DFT results

wurtzite AlN (space group P6₃mc), germanium atom occupying an aluminum lattice site complexed with a hafnium atom occupying an aluminum lattice site (GeAl–HfAl), charge -1, spin 1/2, about Cs symmetry, nucleus: Al with 4 N at 1.88 to 1.90 Å, 5.3 Å from the atom with the most spin, mean of 2 alike; PBEsol on HSE06 geometries; e²qQ/h of ²⁷Al: 1.50 MHz; N↑ − N↓ in the atom's Voronoi cell: 0.004 electrons
α-Al₂O₃ (space group R3̄c), silicon atom occupying an aluminum lattice site complexed with interstitial oxygen (Si_Al–Oᵢ), charge 0, spin 1/2, about C1 symmetry, nucleus: Al with 6 O at 1.83 to 2.03 Å, 1.85 Å from the atom with the most spin; PBEsol on HSE06 geometries (remark: this charge is never the stable one); e²qQ/h of ²⁷Al: 9.37 MHz; N↑ − N↓ in the atom's Voronoi cell: -0.005 electrons